Relaxed structures from a DFT study of these cases:
- an O vacancy with added F near the interface of amorphous La2O3 on amorphous SiO2
- an O vacancy near the interface of amorphous La2O3 on amorphous SiO2

They can include metastable forms and reference structures, such as a clean host or a free molecule. Learned potentials proposed many of the starting structures, and made any amorphous part.

A periodic cell (FLa36O123Si35, net moment 1 μB), relaxed in r2SCAN:
195
Lattice="11 0 0 0 11 0 0 0 26.0342" pbc="T T T"
O 4.568 5.738 0.001
Si 1.353 3.883 0.063
La 4.883 10.426 0.088
O 5.714 8.076 0.261
O 0.931 8.179 0.371
La 1.329 0.866 0.484
O 7.401 10.819 0.576
O 9.968 0.41 0.809
La 8.704 2.969 0.764
O 2.718 3.329 0.822
O 0.104 3.294 0.909
La 10.317 6.409 0.92
O 2.997 10.448 1.104
La 2.807 6.975 1.391
O 6.105 3.206 1.518
O 8.761 4.945 2.182
La 7.245 8.92 2.414
O 5.374 10.499 2.442
O 0.893 6.056 2.604
O 9.516 8.243 2.575
O 8.613 2.002 2.828
La 6.447 5.245 2.794
O 1.311 0.954 2.935
O 4.088 5.657 2.92
La 10.056 0.01 3.286
La 2.7 3.741 3.324
La 6.382 1.45 3.432
O 2.744 8.245 3.378
La 3.098 10.566 3.507
O 6.41 7.437 3.987
O 4.128 2.198 4.109
La 9.622 3.845 4.226
La 0.188 7.529 4.229
O 7.91 10.237 4.307
O 6.976 3.967 4.551
O 0.413 9.827 4.849
O 0.994 3.569 4.888
La 4.032 7.092 4.947
O 10.07 1.585 5.054
O 3.588 4.864 5.606
O 10.051 5.703 5.628
O 6.322 1.32 5.787
La 1.199 1.424 5.845
La 7.464 8.543 5.998
O 3.009 10.673 5.984
La 5.319 3.391 6.15
O 1.835 7.294 6.063
La 8.472 0.988 6.553
La 1.445 5.062 6.737
O 5.287 8.143 6.822
La 1.272 9.341 7.06
O 9.246 8.027 7.434
O 8.761 3.139 7.558
O 10.627 0.141 7.684
O 7.405 10.205 7.662
La 4.858 10.506 7.654
O 1.503 2.758 7.754
La 8.87 5.682 7.768
O 6.307 4.974 8.085
O 5.015 2.006 8.29
O 10.928 5.229 8.598
O 2.796 9.848 8.629
O 2.913 5.392 8.848
La 4.851 6.773 8.977
La 9.343 9.698 9.119
La 10.566 2.82 9.209
La 7.02 2.988 9.229
La 3.181 2.948 9.385
O 5.17 9.092 9.76
O 8.847 1.318 9.952
O 8.669 4.398 10.182
La 1.181 6.086 10.423
O 0.287 8.683 10.497
O 1.177 3.695 10.762
O 2.617 1.213 10.919
La 2.796 9.773 10.85
O 6.038 6.52 11.121
O 3.153 7.278 11.18
O 8.531 9.892 11.426
O 4.196 3.817 11.546
O 6.576 2.438 11.579
La 6.397 8.837 11.595
La 8.011 5.53 11.952
La 8.502 1.062 12.121
Si 5.436 3.209 12.423
O 4.936 10.577 12.387
La 2.037 2.572 12.581
La 10.301 8.738 12.601
O 10.711 6.244 12.65
La 4.256 6.106 12.792
O 10.892 1.639 12.992
O 1.536 9.764 13.072
O 6.079 4.47 13.196
O 1.968 5.008 13.318
O 4.666 2.11 13.397
F 8.848 3.459 13.382
O 8.217 7.623 13.389
Si 4.804 0.496 13.677
Si 0.601 5.649 13.862
O 5.697 7.734 13.866
O 9.553 10.711 13.998
O 3.397 0.209 14.444
Si 10.59 0.858 14.393
Si 2.064 10.278 14.489
O 6.147 0.36 14.618
Si 7.136 7.772 14.591
O 10.712 4.563 14.74
Si 9.478 3.558 14.897
O 0.946 6.881 14.925
O 0.934 0.287 15.138
O 9.892 2.07 15.318
O 3.517 6.449 15.442
O 2.445 8.987 15.411
O 7.365 9.157 15.419
O 8.224 4.116 15.72
O 7.403 6.614 15.716
Si 2.207 7.44 15.767
Si 6.707 10.532 15.903
O 5.602 4.802 16.195
Si 7.189 5.187 16.396
Si 4.196 5.476 16.609
O 7.803 0.395 16.732
O 5.433 10.255 16.87
O 3.065 4.367 16.951
O 2.065 7.382 17.383
O 0.94 2.936 17.742
O 4.455 6.443 17.882
O 7.566 5.186 17.983
Si 8.272 1.166 18.064
O 9.882 1.361 18.135
O 7.551 2.613 18.172
Si 2.356 3.582 18.18
Si 3.312 7.471 18.434
Si 5.179 9.919 18.423
O 3.906 8.949 18.548
O 3.389 2.421 18.611
Si 10.737 2.58 18.778
O 9.734 3.856 18.923
Si 8.109 3.958 18.896
O 6.527 9.213 19.028
O 4.832 0.282 19.229
O 7.856 0.397 19.413
O 1.952 4.574 19.404
Si 3.754 1.348 19.764
O 2.841 6.977 19.87
Si 7.586 9.943 20.026
O 2.42 0.566 20.242
O 0.361 2.202 20.231
O 9.027 9.226 20.253
O 7.578 4.059 20.414
Si 2.5 5.561 20.561
O 4.388 2.201 20.99
Si 1.098 1.019 21.079
O 3.847 4.856 21.103
O 0.31 8.215 21.235
O 0.04 10.812 21.153
Si 10.243 9.425 21.335
O 6.779 10.114 21.407
O 1.473 5.942 21.763
Si 4.383 3.552 21.877
Si 7.437 3.803 21.999
Si 1.315 7.491 22.288
O 2.839 8.102 22.277
O 5.864 3.859 22.402
O 1.633 1.531 22.518
O 8.001 2.341 22.456
O 8.16 4.982 22.807
O 9.534 9.439 22.776
Si 6.284 10.077 22.913
O 4.733 9.68 23.137
O 3.471 3.338 23.197
Si 3.853 8.355 23.491
O 6.372 0.543 23.588
Si 2.443 2.178 23.774
O 4.889 7.169 23.829
O 0.801 7.764 23.791
O 7.16 9.012 23.751
Si 7.564 1.635 23.867
O 8.995 7.121 23.983
Si 8.746 8.695 23.951
Si 8.325 5.662 24.266
O 8.802 0.827 24.553
O 1.336 2.96 24.684
O 3.366 1.318 24.782
O 0.957 10.328 24.766
O 7.011 2.713 24.897
O 3.03 8.644 24.871
O 6.882 5.945 24.985
Si 1.323 8.813 24.989
O 9.233 4.883 25.298
Si 5.532 6.803 25.305
O 9.168 9.285 25.393
La 4.873 3.457 25.704
O 1.376 5.458 25.912
Si 8.835 10.82 25.878

A periodic cell (FLa36O123Si35, charge -1), relaxed in r2SCAN:
195
Lattice="11 0 0 0 11 0 0 0 26.0342" pbc="T T T"
Si 1.342 3.892 0.07
La 4.883 10.423 0.095
O 5.685 8.059 0.257
O 0.925 8.186 0.363
La 1.326 0.868 0.467
O 7.39 10.84 0.549
O 9.954 0.434 0.797
La 8.693 2.97 0.764
O 2.712 3.345 0.823
O 0.094 3.308 0.919
La 10.315 6.422 0.91
O 2.997 10.453 1.098
La 2.808 6.986 1.379
O 6.112 3.237 1.518
O 8.779 4.972 2.162
La 7.279 8.957 2.403
O 5.381 10.522 2.433
O 0.9 6.056 2.587
O 9.54 8.264 2.572
O 8.63 2.046 2.839
La 6.487 5.268 2.808
O 1.31 0.967 2.888
O 4.119 5.689 2.891
La 10.086 0.055 3.3
La 2.758 3.759 3.338
O 2.752 8.267 3.371
La 6.388 1.475 3.464
La 3.106 10.63 3.505
O 4.099 2.115 4.027
O 6.447 7.46 3.956
La 9.718 3.916 4.177
La 0.268 7.578 4.211
O 7.919 10.297 4.257
O 7.026 4.016 4.572
O 1.058 3.633 4.915
La 4.088 7.135 4.916
O 0.443 9.849 4.858
O 10.139 1.659 5.035
O 3.671 4.891 5.578
O 10.057 5.798 5.583
O 6.335 1.406 5.812
La 1.237 1.489 5.911
La 7.524 8.569 5.977
O 3.035 10.753 6.015
O 1.9 7.334 6.062
La 5.418 3.513 6.253
La 8.525 1.119 6.536
O 5.357 8.242 6.722
La 1.545 5.108 6.79
La 1.441 9.388 7.087
O 7.513 10.31 7.517
O 10.724 0.137 7.649
O 8.824 3.194 7.589
La 8.905 5.655 7.731
O 9.034 7.975 7.686
La 5.012 10.604 7.653
O 1.542 2.821 7.806
O 6.398 5.022 8.023
O 5.085 2.084 8.348
O 0.004 5.315 8.605
O 3.035 9.728 8.651
O 3.021 5.461 8.836
La 4.968 6.965 8.979
La 9.353 9.827 9.094
La 10.63 2.945 9.309
La 7.08 3.062 9.319
La 3.219 2.971 9.504
O 5.685 9.178 9.581
O 8.882 1.358 9.913
O 8.715 4.504 10.208
La 1.379 6.245 10.402
O 0.352 8.695 10.481
O 1.207 3.828 10.805
O 2.471 1.28 10.895
La 2.682 9.927 10.888
O 3.542 7.516 10.952
O 6.334 6.622 11.089
O 8.577 9.794 11.36
O 6.591 2.393 11.587
O 4.253 3.81 11.616
La 6.386 8.924 11.654
La 8.559 1.033 12.141
La 8.179 5.456 12.173
O 4.761 10.6 12.325
Si 5.49 3.171 12.487
O 10.601 6.264 12.605
La 1.877 2.777 12.733
O 2.137 5.77 12.722
La 4.425 6.185 12.681
La 10.33 8.733 12.664
O 10.944 1.417 12.97
O 1.538 9.681 13.093
O 6.163 4.459 13.202
F 9.028 3.49 13.328
O 8.2 7.679 13.398
O 4.714 2.088 13.467
Si 0.771 5.693 13.615
Si 4.719 0.461 13.672
O 5.693 7.783 13.917
O 9.527 10.586 13.986
O 0.668 4.214 14.151
O 3.301 0.24 14.441
Si 10.542 0.766 14.428
Si 2.029 10.228 14.516
O 6.021 0.07 14.581
Si 7.139 7.744 14.629
Si 8.346 2.608 14.746
O 0.907 6.879 14.819
O 0.854 0.138 15.203
O 9.795 1.939 15.294
O 3.452 6.355 15.389
O 2.492 8.932 15.394
O 7.387 6.475 15.62
O 7.372 9.048 15.58
O 8.087 3.947 15.694
Si 2.165 7.383 15.693
Si 6.63 10.425 15.933
O 5.518 4.746 16.18
Si 7.128 5.061 16.333
Si 4.125 5.427 16.587
O 7.679 0.363 16.75
O 5.359 10.176 16.914
O 3.003 4.326 16.979
O 1.998 7.334 17.318
O 0.901 2.841 17.758
O 4.386 6.425 17.842
O 7.507 5.128 17.933
Si 8.193 1.115 18.076
O 9.803 1.3 18.146
O 7.474 2.557 18.226
Si 2.302 3.512 18.183
Si 3.222 7.426 18.389
Si 5.106 9.848 18.464
O 3.36 2.363 18.604
O 3.815 8.9 18.583
Si 10.669 2.524 18.761
O 9.681 3.809 18.907
Si 8.06 3.93 18.869
O 6.451 9.132 19.074
O 4.778 0.214 19.277
O 7.789 0.324 19.417
O 1.896 4.474 19.438
Si 3.712 1.31 19.775
O 2.728 6.916 19.817
Si 7.54 9.872 20.03
O 0.272 2.154 20.235
O 8.994 9.173 20.25
O 2.369 0.551 20.265
O 7.548 4.085 20.399
Si 2.446 5.511 20.545
O 4.35 2.183 20.988
Si 1.04 1.003 21.088
O 3.821 4.849 21.081
O 0.277 8.178 21.236
O 0.005 10.773 21.178
Si 10.207 9.386 21.333
O 6.771 10.056 21.43
O 1.449 5.908 21.773
Si 4.351 3.545 21.858
Si 7.407 3.814 21.977
Si 1.296 7.463 22.28
O 2.822 8.077 22.259
O 7.982 2.356 22.443
O 5.834 3.85 22.386
O 1.579 1.538 22.523
O 8.119 4.992 22.804
O 9.489 9.401 22.771
Si 6.259 10.075 22.924
O 4.703 9.687 23.13
O 3.436 3.343 23.18
Si 3.836 8.35 23.472
O 6.352 0.554 23.565
Si 7.548 1.642 23.849
Si 2.413 2.185 23.764
O 4.893 7.18 23.802
O 0.786 7.751 23.784
O 7.125 9.032 23.804
O 8.946 7.118 24.022
Si 8.71 8.693 23.97
Si 8.288 5.647 24.273
O 8.791 0.828 24.524
O 1.317 2.966 24.692
O 0.947 10.322 24.748
O 3.343 1.325 24.768
O 6.997 2.71 24.891
O 3.014 8.629 24.854
O 6.841 5.911 24.997
Si 1.31 8.807 24.974
O 9.212 4.871 25.291
Si 5.5 6.796 25.289
O 9.166 9.296 25.397
La 4.864 3.462 25.708
O 1.358 5.466 25.901
Si 8.829 10.838 25.861
O 4.501 5.74 25.98

A periodic cell (FLa36O123Si35, net moment 1 μB), relaxed in r2SCAN:
195
Lattice="11 0 0 0 11 0 0 0 26.0342" pbc="T T T"
Si 1.324 3.891 0.092
La 4.888 10.424 0.075
O 5.683 8.066 0.264
O 0.91 8.185 0.358
La 1.321 0.861 0.469
O 7.392 10.828 0.568
O 9.955 0.426 0.806
La 8.677 2.968 0.76
O 2.701 3.353 0.84
O 0.08 3.303 0.947
La 10.296 6.432 0.91
O 3.001 10.443 1.08
La 2.787 6.981 1.374
O 6.094 3.238 1.543
O 8.753 4.98 2.162
La 7.259 8.954 2.425
O 5.38 10.521 2.439
O 0.859 6.048 2.606
O 9.536 8.307 2.606
O 8.622 2.031 2.838
La 6.479 5.255 2.845
O 1.302 0.945 2.906
O 4.113 5.708 2.902
La 10.07 0.033 3.295
La 2.774 3.769 3.332
O 2.693 8.253 3.376
La 6.384 1.467 3.471
La 3.111 10.596 3.479
O 6.425 7.467 4.005
O 4.119 2.166 4.091
La 9.758 3.895 4.124
La 0.253 7.576 4.226
O 7.901 10.3 4.298
O 7.021 3.976 4.598
O 1.076 3.601 4.905
La 4.055 7.147 4.93
O 0.427 9.863 4.903
O 10.13 1.661 5.041
O 3.667 4.912 5.587
O 10.077 5.741 5.583
O 6.282 1.339 5.844
La 1.232 1.468 5.859
O 3.105 10.635 5.924
La 7.456 8.567 6.016
O 1.882 7.338 6.111
La 5.383 3.47 6.232
La 8.495 1.069 6.519
La 1.539 5.084 6.785
O 5.302 8.186 6.82
La 1.452 9.435 7.062
O 10.665 0.134 7.632
O 8.752 3.131 7.631
O 7.484 10.286 7.608
La 4.964 10.646 7.622
La 8.895 5.607 7.681
O 8.977 7.922 7.671
O 1.521 2.773 7.78
O 6.38 5.002 8.051
O 5.079 2.078 8.355
O 10.977 5.255 8.592
O 2.852 10.287 8.655
O 3.012 5.397 8.823
La 4.939 6.83 8.961
La 9.416 9.765 9.065
La 10.6 2.892 9.26
La 7.041 3.056 9.333
La 3.175 2.855 9.501
O 5.288 9.222 9.698
O 8.899 1.307 9.958
O 8.703 4.477 10.235
La 1.346 6.164 10.407
O 0.295 8.581 10.44
O 1.185 3.737 10.779
La 2.906 9.945 10.858
O 3.447 7.394 10.966
O 2.601 1.287 11.099
O 6.347 6.617 11.054
O 8.587 9.748 11.328
O 4.346 3.848 11.509
La 6.396 8.904 11.601
O 6.644 2.376 11.658
La 8.551 0.957 12.093
La 8.167 5.486 12.126
O 4.931 10.65 12.368
Si 5.504 3.201 12.459
O 10.646 6.261 12.564
La 10.399 8.704 12.609
La 1.873 2.802 12.749
La 4.397 6.169 12.68
O 2.138 5.522 12.788
O 10.896 1.449 12.951
O 1.606 9.7 13.028
O 6.184 4.468 13.211
F 8.906 3.378 13.373
O 8.247 7.666 13.405
O 4.691 2.161 13.458
Si 0.735 5.633 13.633
Si 4.786 0.536 13.687
O 5.723 7.798 13.853
O 9.541 10.573 13.98
O 0.435 4.188 14.184
O 3.385 0.214 14.443
Si 10.585 0.726 14.378
Si 2.098 10.221 14.46
O 6.114 0.301 14.629
Si 7.154 7.792 14.6
O 0.944 6.852 14.787
Si 8.587 2.79 14.889
O 0.916 0.149 15.132
O 9.854 1.899 15.325
O 2.514 8.915 15.343
O 3.492 6.349 15.37
O 7.358 9.134 15.502
O 8.17 4.08 15.737
O 7.368 6.569 15.67
Si 2.193 7.37 15.669
Si 6.665 10.511 15.935
O 5.564 4.755 16.196
Si 7.138 5.166 16.395
Si 4.148 5.424 16.581
O 7.745 0.409 16.76
O 3.03 4.313 16.949
O 5.389 10.256 16.9
O 2.026 7.331 17.29
O 0.903 2.874 17.763
O 4.404 6.421 17.833
O 7.535 5.186 17.977
Si 8.214 1.154 18.112
O 9.821 1.339 18.19
O 7.509 2.611 18.199
Si 2.318 3.531 18.175
Si 3.247 7.44 18.369
Si 5.119 9.886 18.442
O 3.842 8.916 18.515
O 3.36 2.375 18.607
Si 10.693 2.567 18.798
O 9.7 3.852 18.932
Si 8.079 3.966 18.901
O 6.47 9.175 19.043
O 4.77 0.23 19.279
O 7.768 0.377 19.442
O 1.922 4.522 19.404
Si 3.705 1.324 19.785
O 2.761 6.951 19.806
Si 7.536 9.906 20.032
O 8.995 9.22 20.24
O 2.363 0.564 20.272
O 0.302 2.204 20.264
O 7.544 4.083 20.417
Si 2.459 5.546 20.532
O 4.337 2.202 20.997
Si 1.044 1.025 21.109
O 3.818 4.868 21.087
O 0.285 8.221 21.223
O 10.986 10.817 21.187
Si 10.205 9.418 21.333
O 6.75 10.053 21.425
O 1.44 5.938 21.741
Si 4.34 3.563 21.87
Si 7.397 3.816 21.999
Si 1.292 7.487 22.267
O 2.824 8.086 22.258
O 5.824 3.859 22.4
O 1.586 1.544 22.544
O 7.971 2.357 22.457
O 8.114 4.994 22.817
O 9.482 9.404 22.768
Si 6.254 10.069 22.927
O 4.699 9.688 23.15
O 3.423 3.366 23.192
Si 3.832 8.346 23.478
O 6.351 0.546 23.573
Si 2.412 2.202 23.782
O 4.891 7.179 23.808
O 0.778 7.76 23.772
O 7.125 9.025 23.799
Si 7.54 1.639 23.861
O 8.949 7.117 24.032
Si 8.71 8.692 23.969
Si 8.284 5.651 24.285
O 8.784 0.834 24.543
O 1.306 2.967 24.714
O 0.947 10.325 24.749
O 3.349 1.347 24.784
O 6.98 2.703 24.904
O 3.005 8.618 24.858
O 6.838 5.914 25.011
Si 1.303 8.807 24.971
O 9.207 4.87 25.302
Si 5.496 6.8 25.298
O 9.165 9.295 25.396
La 4.855 3.472 25.718
O 1.335 5.465 25.924
Si 8.826 10.831 25.872
O 4.492 5.748 25.989

A periodic cell (FLa36O123Si35, charge +1), relaxed in r2SCAN:
195
Lattice="11 0 0 0 11 0 0 0 26.0342" pbc="T T T"
La 4.91 10.441 0.042
Si 1.351 3.892 0.057
O 5.727 8.089 0.258
O 0.932 8.196 0.342
La 1.344 0.865 0.458
O 7.417 10.826 0.57
La 8.709 2.975 0.735
O 9.98 0.431 0.794
O 2.727 3.353 0.81
O 0.109 3.305 0.918
La 10.318 6.436 0.866
O 3.026 10.447 1.076
La 2.804 7.01 1.355
O 6.084 3.245 1.528
O 8.764 4.983 2.145
La 7.256 8.964 2.431
O 5.395 10.54 2.429
O 0.885 6.075 2.568
O 9.536 8.323 2.578
O 8.61 2.03 2.823
La 6.465 5.283 2.784
O 1.316 0.933 2.932
O 4.106 5.723 2.913
La 10.059 0.025 3.259
La 2.747 3.804 3.281
La 6.366 1.509 3.412
O 2.694 8.271 3.371
La 3.149 10.586 3.455
O 6.411 7.474 4.013
O 4.083 2.203 4.104
La 9.693 3.896 4.128
La 0.227 7.575 4.184
O 7.923 10.276 4.341
O 6.98 3.995 4.551
O 1.033 3.638 4.836
La 4.028 7.136 4.933
O 0.358 9.861 4.905
O 10.129 1.655 5.017
O 3.611 4.92 5.603
O 10.043 5.746 5.604
La 1.264 1.484 5.722
O 6.274 1.341 5.788
O 3.056 10.655 5.947
La 7.433 8.519 6.032
O 1.829 7.343 6.086
La 5.334 3.438 6.163
La 8.463 0.984 6.429
La 1.459 5.096 6.724
O 5.283 8.15 6.846
La 1.347 9.43 7.037
O 8.742 3.054 7.609
O 7.416 10.273 7.634
La 4.892 10.58 7.62
O 10.59 0.16 7.737
O 1.545 2.744 7.694
La 8.838 5.564 7.709
O 8.903 7.885 7.748
O 6.291 4.938 8.067
O 5.042 2.007 8.32
O 10.931 5.169 8.575
O 2.816 10.011 8.649
O 2.924 5.393 8.842
La 4.867 6.774 8.967
La 10.607 2.725 9.138
La 9.319 9.764 9.115
La 7.033 2.958 9.27
La 3.189 2.943 9.37
O 5.181 9.113 9.781
O 8.888 1.315 10.055
O 8.601 4.526 10.164
La 1.173 6.049 10.396
O 0.129 8.486 10.507
O 1.171 3.65 10.73
La 2.911 9.822 10.848
O 2.658 1.221 10.937
O 6.183 6.568 11.074
O 3.208 7.275 11.147
O 8.525 9.791 11.412
O 4.224 3.822 11.532
O 6.621 2.461 11.637
La 6.368 8.85 11.647
La 7.994 5.442 12.048
La 8.496 1 12.183
Si 5.437 3.211 12.44
O 4.937 10.609 12.385
La 2.017 2.567 12.573
O 10.655 6.2 12.642
La 10.342 8.707 12.637
La 4.237 6.105 12.78
O 10.9 1.59 13.008
O 1.57 9.769 13.035
O 6.062 4.484 13.216
O 1.956 5.024 13.242
O 8.204 7.612 13.35
O 4.661 2.122 13.412
F 8.859 3.385 13.397
Si 4.81 0.51 13.694
Si 0.586 5.624 13.833
O 5.693 7.713 13.86
O 9.567 10.668 14.015
Si 10.61 0.814 14.415
O 3.413 0.196 14.457
Si 2.089 10.25 14.473
O 6.172 0.356 14.602
Si 7.14 7.755 14.577
O 10.747 4.504 14.713
Si 9.505 3.513 14.912
O 0.939 6.862 14.883
O 0.949 0.228 15.146
O 9.915 2.028 15.338
O 3.51 6.395 15.404
O 2.476 8.937 15.354
O 7.366 9.144 15.394
O 8.251 4.103 15.709
O 7.425 6.586 15.679
Si 2.211 7.4 15.735
Si 6.725 10.525 15.898
O 5.62 4.783 16.176
Si 7.204 5.168 16.386
Si 4.205 5.443 16.588
O 7.829 0.385 16.713
O 3.079 4.33 16.931
O 5.45 10.261 16.86
O 2.066 7.356 17.347
O 0.943 2.92 17.729
O 4.457 6.43 17.844
O 7.579 5.178 17.968
Si 8.28 1.157 18.056
O 9.889 1.348 18.142
O 7.561 2.606 18.156
Si 2.361 3.562 18.168
Si 3.316 7.456 18.4
Si 5.179 9.908 18.411
O 3.904 8.937 18.497
O 3.39 2.405 18.612
Si 10.745 2.572 18.775
O 9.741 3.849 18.913
Si 8.117 3.95 18.887
O 6.522 9.194 19.019
O 4.826 0.262 19.226
O 7.841 0.384 19.393
O 1.956 4.572 19.376
Si 3.753 1.331 19.766
O 2.852 6.97 19.841
Si 7.586 9.928 20.01
O 2.419 0.552 20.247
O 0.373 2.205 20.227
O 9.032 9.222 20.233
O 7.577 4.058 20.401
Si 2.505 5.557 20.535
O 4.388 2.187 20.991
Si 1.098 1.016 21.078
O 3.848 4.845 21.078
O 0.324 8.223 21.208
O 0.03 10.819 21.152
Si 10.247 9.423 21.317
O 6.789 10.104 21.397
O 1.48 5.944 21.738
Si 4.38 3.548 21.863
Si 7.433 3.811 21.986
Si 1.326 7.495 22.259
O 2.855 8.097 22.257
O 5.86 3.859 22.394
O 1.633 1.533 22.516
O 8.004 2.356 22.454
O 8.146 5 22.794
O 9.537 9.418 22.758
Si 6.293 10.075 22.9
O 4.742 9.685 23.133
O 3.467 3.348 23.188
Si 3.864 8.353 23.473
O 6.381 0.542 23.577
Si 2.444 2.186 23.764
O 4.907 7.176 23.821
O 0.808 7.773 23.763
O 7.166 9.016 23.752
Si 7.567 1.64 23.856
Si 8.752 8.696 23.945
O 8.996 7.12 24.015
Si 8.319 5.659 24.26
O 8.81 0.841 24.543
O 1.335 2.959 24.686
O 0.972 10.341 24.743
O 3.373 1.331 24.776
O 7.005 2.705 24.899
O 3.035 8.642 24.852
O 6.878 5.931 24.995
Si 1.33 8.823 24.956
O 9.236 4.869 25.278
Si 5.539 6.815 25.302
O 9.188 9.298 25.38
La 4.876 3.487 25.674
O 1.367 5.468 25.896
Si 8.849 10.83 25.863
O 4.558 5.763 26.031

A periodic cell (FLa36O123Si35, net moment 1 μB), relaxed in r2SCAN:
195
Lattice="11 0 0 0 11 0 0 0 26.0342" pbc="T T T"
Si 1.364 3.896 0.064
La 4.894 10.448 0.064
O 5.731 8.092 0.252
O 0.938 8.199 0.336
La 1.332 0.866 0.478
O 7.402 10.845 0.552
La 8.705 2.99 0.75
O 9.964 0.447 0.796
O 2.732 3.357 0.827
O 0.113 3.304 0.906
La 10.322 6.441 0.884
O 3.007 10.439 1.091
La 2.807 7.026 1.379
O 6.119 3.272 1.519
O 8.773 4.992 2.158
La 7.252 8.979 2.441
O 5.385 10.555 2.425
O 0.894 6.092 2.576
O 9.525 8.311 2.568
O 8.607 2.046 2.825
La 6.467 5.31 2.795
O 1.29 0.928 2.924
O 4.106 5.726 2.912
La 10.045 0.043 3.28
La 2.725 3.811 3.319
La 6.36 1.524 3.424
O 2.711 8.288 3.389
La 3.136 10.622 3.484
O 6.406 7.49 4.013
O 4.075 2.186 4.051
La 9.658 3.912 4.178
La 0.21 7.581 4.207
O 7.899 10.293 4.327
O 6.982 4.025 4.55
O 1.003 3.633 4.87
O 0.322 9.852 4.923
O 10.09 1.66 5.029
La 4.021 7.146 4.951
O 3.587 4.911 5.585
O 10.036 5.784 5.607
O 6.272 1.388 5.773
La 1.204 1.485 5.809
O 3.007 10.687 5.961
O 1.827 7.354 6.092
La 7.423 8.563 6.051
La 5.341 3.483 6.194
La 8.441 1.036 6.477
La 1.442 5.109 6.753
O 5.265 8.198 6.834
La 1.322 9.424 7.069
O 8.715 3.117 7.591
O 7.389 10.309 7.637
O 10.597 0.203 7.711
O 1.489 2.78 7.734
La 4.87 10.593 7.655
La 8.809 5.625 7.756
O 8.912 7.951 7.75
O 6.266 4.984 8.03
O 5.021 2.053 8.3
O 10.919 5.239 8.595
O 2.796 10.037 8.657
O 2.916 5.403 8.835
La 4.851 6.807 9.008
La 9.319 9.833 9.142
La 10.552 2.815 9.2
La 7.009 3.009 9.299
La 3.158 2.942 9.394
O 5.181 9.154 9.768
O 8.845 1.371 10.043
O 8.544 4.614 10.108
La 1.194 6.102 10.419
O 0.173 8.591 10.483
O 1.14 3.697 10.737
La 2.861 9.845 10.873
O 2.62 1.249 10.959
O 6.154 6.591 11.095
O 3.224 7.302 11.085
O 8.521 9.816 11.398
O 4.172 3.832 11.525
O 6.488 2.37 11.587
La 6.375 8.873 11.646
La 8.487 1.115 12.245
La 8.072 5.377 12.152
Si 5.375 3.183 12.421
O 4.868 10.58 12.416
La 1.952 2.626 12.593
O 10.673 6.29 12.637
La 10.311 8.771 12.627
La 4.28 6.125 12.742
F 8.964 3.339 12.799
O 0.006 1.403 12.977
O 1.99 5.131 13.143
O 1.593 9.681 13.075
O 6.036 4.446 13.183
O 4.584 2.116 13.416
O 8.2 7.626 13.362
Si 4.756 0.506 13.708
Si 0.61 5.649 13.793
O 5.681 7.748 13.859
O 9.504 10.664 14.041
Si 10.608 0.766 14.418
O 3.379 0.182 14.507
O 10.841 4.411 14.536
Si 2.081 10.194 14.511
O 6.138 0.376 14.602
Si 7.127 7.777 14.575
O 0.951 6.813 14.932
O 0.901 0.11 15.195
O 9.935 2.013 15.268
O 8.246 4.154 15.44
O 3.538 6.347 15.412
O 2.513 8.889 15.392
O 7.353 9.164 15.396
Si 9.818 3.613 15.54
O 7.377 6.615 15.688
Si 2.238 7.35 15.752
Si 6.721 10.548 15.884
O 5.655 4.732 16.164
Si 7.248 5.137 16.292
Si 4.249 5.399 16.583
O 7.839 0.39 16.705
O 3.124 4.284 16.945
O 5.459 10.287 16.869
O 2.106 7.297 17.369
O 1 2.861 17.765
O 4.504 6.38 17.847
O 7.691 5.137 17.87
Si 8.31 1.144 18.046
O 7.611 2.601 18.142
O 9.921 1.327 18.151
Si 2.406 3.536 18.191
Si 3.367 7.412 18.401
Si 5.207 9.889 18.407
O 3.949 8.897 18.486
O 3.441 2.395 18.664
Si 10.781 2.542 18.798
Si 8.17 3.948 18.864
O 9.787 3.816 18.992
O 6.558 9.178 19.003
O 4.851 0.223 19.255
O 7.859 0.379 19.386
O 1.974 4.566 19.374
Si 3.791 1.299 19.8
O 2.918 6.945 19.855
Si 7.609 9.921 19.999
O 9.059 9.222 20.224
O 2.454 0.521 20.272
O 0.41 2.172 20.251
O 7.585 4.092 20.366
Si 2.531 5.538 20.54
O 4.432 2.14 21.032
Si 1.135 0.99 21.103
O 3.855 4.795 21.082
O 0.327 8.197 21.207
O 0.067 10.793 21.177
Si 10.262 9.408 21.321
O 6.808 10.083 21.384
O 1.51 5.939 21.741
Si 4.413 3.518 21.878
Si 7.46 3.837 21.957
O 2.86 8.115 22.248
Si 1.342 7.489 22.259
O 8.037 2.386 22.437
O 5.892 3.871 22.375
O 1.672 1.515 22.536
O 8.165 5.027 22.775
O 9.539 9.41 22.754
Si 6.301 10.096 22.885
O 4.747 9.708 23.109
O 3.514 3.324 23.212
O 6.394 0.576 23.526
Si 3.871 8.38 23.463
Si 7.579 1.666 23.835
Si 2.474 2.173 23.788
O 4.911 7.201 23.809
O 0.823 7.772 23.761
O 7.166 9.047 23.757
O 8.983 7.136 24.026
Si 8.747 8.712 23.951
Si 8.314 5.668 24.255
O 8.81 0.853 24.53
O 1.365 2.963 24.689
O 0.967 10.346 24.739
O 3.392 1.316 24.806
O 3.043 8.668 24.84
O 7.009 2.724 24.881
O 6.862 5.928 24.973
Si 1.336 8.831 24.954
O 9.229 4.882 25.277
Si 5.532 6.824 25.292
O 9.188 9.319 25.379
La 4.885 3.499 25.701
O 1.373 5.471 25.902
Si 8.838 10.85 25.858
O 4.542 5.778 26.013
